C1 Ge3 Si1 in Cm by SevenNet-l3i5 (machine-learned potential) -> elastic-constant Debye temperature TD 328.0 K